Simulation summary

ZrAgAu in Imm2, No. 44 by r2SCAN -> real part ε1 of the complex permittivity for 633 nm light 4.4, imaginary part of the relative permittivity at 633 nm 24
La₂Pd₂Pt₆Sb in Amm2, No. 38 by r2SCAN -> real part ε1 of the complex permittivity for 633 nm light -4.4, imaginary part of the relative permittivity at 633 nm 20
Mg₂IrPd in P4/mmm, No. 123 by r2SCAN -> real part ε1 of the complex permittivity for 633 nm light -11, imaginary part of the relative permittivity at 633 nm 22
HfZrRh in I4mm, No. 107 by r2SCAN -> real part ε1 of the complex permittivity for 633 nm light 4.2, imaginary part of the relative permittivity at 633 nm 28
Ba2PdPt3 in R-3m by r2SCAN -> real part ε1 of the complex permittivity for 633 nm light 5.1, imaginary part of the relative permittivity at 633 nm 26
Ba₄Ag₃Zn in Pmm2, No. 25 by r2SCAN -> real part ε1 of the complex permittivity for 633 nm light -6.3, imaginary part of the relative permittivity at 633 nm 7.2
In₄GeS₃ in Pmmn, No. 59 by r2SCAN+rVV10 -> real part ε1 of the complex permittivity for 633 nm light 6.1, imaginary part of the relative permittivity at 633 nm 8.8
CsCu₄Se₃ in P4/mmm, No. 123 by r2SCAN -> real part ε1 of the complex permittivity for 633 nm light 5.5, imaginary part of the relative permittivity at 633 nm 1.5